We ran r2SCAN+rVV10 on GeC in No. 71 and found that its density is 4.37 g/cm³, its energy above competing phases is 296 meV/atom, its cohesive energy is 5.59 eV/atom and its states at Fermi level is 0.26 per eV per atom.

When the copper magnesium oxide Cu₂Mg₂O₃ in No. 35 is calculated with r2SCAN, the density is 5.30 g/cm³, the energy above competing phases is 37 meV/atom, the cohesive energy is 4.70 eV/atom and the states at Fermi level is 0.09 per eV per atom.

When ZrSbAs in No. 12 is calculated with r2SCAN+rVV10, the density is 7.17 g/cm³, the energy above competing phases is 136 meV/atom, the cohesive energy is 4.71 eV/atom and the states at Fermi level is 0.24 per eV per atom.

We ran r2SCAN on CaMg5Zn3P6 in P31m and found that its density is 3.18 g/cm³, its energy above competing phases is 28 meV/atom and its cohesive energy is 3.11 eV/atom.